crystal & symmetry & case & theory & result \\
\hline
BaAsF & Cmcm & under biaxial strain of +2% in the (001) plane, other dimensions fixed & PBEsol & E$_{strained}$ − E$_{unstrained}$ 6.171 meV per atom; average of the two in-plane principal stresses (tension taken as positive) 2.041 GPa \\
BeTe & F-43m & +4.5% shear strain between [110] and [001] & PET-OMAD-S (machine-learned potential) & E$_{strained}$ − E$_{unstrained}$ 6.734 meV per atom; tangential stress 2.189 GPa \\
Sc$_2$AlN$_3$ & C2/m & [010]–[100] shear strain: +2.25% & PET-MAD-S 1.6 (machine-learned potential) & E$_{strained}$ − E$_{unstrained}$ 2.380 meV per atom; tangential stress 3.287 GPa \\
2H-WSe$_2$ & P6$_3$/mmc & [11$\bar{2}$0]–[0001] shear strain: +3% & r2SCAN+D3(BJ) & E$_{strained}$ − E$_{unstrained}$ 0.966 meV per atom; tangential stress 0.489 GPa \\
GeC & P-6m2 & -1% biaxial strain in the (0001) plane & GFN1-xTB (tight binding) & E$_{strained}$ − E$_{unstrained}$ 2.988 meV per atom; average of the two in-plane principal stresses (tension taken as positive) -3.854 GPa \\
ZrSn$_2$S$_2$Se$_4$ & P3m1 & +2.4% uniaxial deformation along [0001] & rVV10 & E$_{strained}$ − E$_{unstrained}$ 1.357 meV per atom; uniaxial stress (tension positive) 0.675 GPa \\
Be$_4$Se$_3$O & P$\bar{4}$3m & +1% uniaxial deformation along [110] & GFN1-xTB (tight binding) & E$_{strained}$ − E$_{unstrained}$ 0.729 meV per atom; uniaxial stress (tension positive) 1.586 GPa \\
AgSnGaF$_6$ & P312 & biaxially strained by -1% in the (11$\bar{2}$0) plane & PBEsol & E$_{strained}$ − E$_{unstrained}$ 0.152 meV per atom; average of the two in-plane principal stresses (tension taken as positive) -0.156 GPa \\
MgB$_2$GeO$_6$ & R$\bar{3}$ & under biaxial strain of +4.5% in the (11$\bar{2}$0) plane, other dimensions fixed & MACE-MPA-0 (machine-learned potential) & E$_{strained}$ − E$_{unstrained}$ 36.11 meV per atom; average of the two in-plane principal stresses (tension taken as positive) 12.32 GPa \\
Ta$_2$TiSi$_2$C$_5$ & P3m1 & biaxially strained by -3% in the (11$\bar{2}$0) plane & PET-OMAD-S (machine-learned potential) & E$_{strained}$ − E$_{unstrained}$ 26.11 meV per atom; average of the two in-plane principal stresses (tension taken as positive) -11.41 GPa \\
AgInGa4S4Se4 & P-42m & +1.5% shear strain between [110] and [001] & r2SCAN+D4 & E$_{strained}$ − E$_{unstrained}$ 0.310 meV per atom; tangential stress 0.279 GPa \\
Cd3Hg2S5 & R3m & -2% uniaxial strain along [0001] & MS0 & E$_{strained}$ − E$_{unstrained}$ 2.379 meV per atom; uniaxial stress (tension positive) -1.285 GPa \\
ReB$_2$ & R$\bar{3}$m & biaxially strained by +1.6% in the (10$\bar{1}$0) plane & PET-OMAD-S (machine-learned potential) & E$_{strained}$ − E$_{unstrained}$ 8.505 meV per atom; average of the two in-plane principal stresses (tension taken as positive) 9.637 GPa \\
AlBP$_2$ & R3m & +1% uniaxial deformation along [0001] & r2SCAN & E$_{strained}$ − E$_{unstrained}$ 1.305 meV per atom; uniaxial stress (tension positive) 2.690 GPa \\
α-Ga$_2$O$_3$ & - & biaxially strained by -1.2% in the (10$\bar{1}$0) plane & r2SCAN & E$_{strained}$ − E$_{unstrained}$ 3.515 meV per atom; average of the two in-plane principal stresses (tension taken as positive) -4.913 GPa \\
In$_2$Al$_2$NP$_3$ & Amm2 & under biaxial strain of -4.5% in the (001) plane, other dimensions fixed & r2SCAN & E$_{strained}$ − E$_{unstrained}$ 56.09 meV per atom; average of the two in-plane principal stresses (tension taken as positive) -10.96 GPa \\